Simulation summary

PET-MAD-S 1.6 (machine-learned potential) run on Bi3InN4 (space group Pm-3m) finished: bulk modulus = 147 GPa
DFT-r2SCAN run on ordered Si0.5Ge0.5 (space group #187) finished: bulk modulus = 84 GPa
PW91 run on hexagonal diamond Si (space group P63/mmc) finished: bulk modulus = 89 GPa [experiment: Si (Fd-3m): bulk modulus 98.8 GPa (isothermal)]
DFT (LDA) run on TiSiO4 (space group #65) finished: bulk modulus = 275 GPa
DFT-PBEsol run on AlGa5P3As3 (space group #25) finished: bulk modulus = 77 GPa
SevenNet-0 (machine-learned potential) run on Cd2AsCl (space group P3m1) finished: bulk modulus = 25 GPa
DFT (LDA) run on InAlSb2 (space group P3m1) finished: bulk modulus = 52 GPa
optB88-vdW run on InSb finished: bulk modulus = 38 GPa [experiment: bulk modulus 46.9 GPa (298 K, adiabatic)]